Computed values

Q: What does DFT-PBE give for the (11-20) surface of CuZnS2 (space group P3m1) (7.3 Å film)?
A: The DOS within ~0.2 eV of EF is 0.563 states/eV per atom.

Task: estimate the DFT-PBE result for PtZnAl4 (space group I422).
Answer: DOS within ~0.2 eV of EF 0.349 states/eV per atom

Task: estimate the DFT (LDA) result for the (100) surface plane of titanium monosilicide (TiSi) (space group Cmmm) (9.0 Å thick layer).
Answer: DOS within ~0.2 eV of EF 0.788 states/eV per atom

Task: estimate the DFT-r2SCAN result for the PtAu(10-10) surface (space group R-3m) (4.1 Å thick layer).
Answer: DOS within ~0.2 eV of EF 0.926 states/eV per atom